formula	symmetry	case	method	remark	result
MnCoB	Ima2	-	PBEsol+SOC	-	computed band gap 0.00 eV
Sr4SbCl5	Immm	-	GGA-PBEsol	without LO-TO splitting	top optical phonon 196 cm-1
Hf5TiMo2Ga4	Cm	-	optB88-vdW	doubtful: it includes the strain energy of another functional's geometry	energy of formation -0.38 eV/atom
HfPt2Cu	P4/mmm	-	LAK	-	density of states within about 0.2 eV of the Fermi level 0.536 states/eV per atom; mean Fermi velocity 4.067 10⁵ m/s
CaCrF6	R-3	-	vdW-DF-C09	-	density of states within about 0.2 eV of the Fermi level 0.938 states/eV per atom; spin polarisation near the Fermi level 100 %; largest spin moment on one atom 1.820 μB
TiIr7	Fm-3m	-2% (001) biaxial strain	PET-OMat-S (machine-learned potential)	-	lowest optical phonon at the zone centre (negative if imaginary) 93.88 cm⁻¹
Zr5Li	P4/mmm	-	HSE	-	energy of formation 0.13 eV/atom
HfAsBi	P4/nmm	-	r²SCAN	-	density of states within about 0.2 eV of the Fermi level 0.200 states/eV per atom